DFT results

Calculations on a Se dopant on an As site (site 2 of 2) in monoclinic ordered NbAs0.75P0.25 (C2) (1/12 substitution) with r²SCAN yield a lattice constant a of 4.849 Å, a lattice constant b of 11.69 Å, a lattice constant c of 4.850 Å, a mean distance from the doped site to its 6 nearest neighbours of 2.607 Å and a change in volume per atom of 0.028 %.

With PBEsol, we obtain for B substituting for C (next to 3 Nb and 3 Ta) in Ti2NbTa2C5 (R3m) (6.67% B) a lattice constant a of 3.114 Å, a lattice constant c of 38.02 Å, a mean distance from the doped site to its 6 nearest neighbours of 2.240 Å and a change in volume per atom of 0.560 %.

Calculations on rhombohedral Mg4InSb (R-3m) with PBEsol yield a lattice constant a of 4.770 Å and a lattice constant c of 23.62 Å.

With PBE, we obtain for tetragonal LiCu3 (I4/mmm) a lattice constant a of 3.638 Å, a lattice constant c of 7.323 Å, a density of 6.771 g/cm³, a mean distance to the nearest neighbour of 2.572 Å and a shortest distance between two atoms of 2.572 Å.

With PBE, we obtain for Zn substituting for Ga in Cu2InGaO4 (P-3m1) (1 in 4) a lattice constant a of 3.210 Å, a lattice constant c of 11.64 Å, a mean distance from the doped site to its 6 nearest neighbours of 2.174 Å and a change in volume per atom of 0.926 %.

Calculations on orthorhombic InSe (Pnnm) with PBEsol yield a lattice constant a of 4.465 Å, a lattice constant b of 11.03 Å, a lattice constant c of 4.120 Å, a density of 6.344 g/cm³, a mean distance to the nearest neighbour of 2.639 Å and a mean distance from Se to its 3 nearest neighbours of 2.684 Å. Experiment gives InSe (rhombohedral, R3m) a density of 5.53 g/cm³.

Calculations on Br substituting for Se (site 2 of 2) in gamma-GaSe (R3m) (under -1.5% of biaxial strain in the (0001) plane, 12.5% Br) with PBE+D3(BJ) yield a lattice constant a of 3.717 Å, a lattice constant c of 24.06 Å, a mean distance from the doped site to its 3 nearest neighbours of 2.702 Å and a change in volume per atom of 0.015 %.

With r²SCAN, we obtain for a Ta dopant on a Hf site in rhombohedral Hf2CO (R-3m) (1/14 substitution) a lattice constant a of 3.240 Å, a lattice constant c of 16.02 Å, a mean distance from the doped site to its 6 nearest neighbours of 2.292 Å and a change in volume per atom of -0.571 %.